First-principles data

TaPO₅, (100) film, ~10 Å thick, indexed on the ordered crystal's axes / PBE / ionization energy 7.3 eV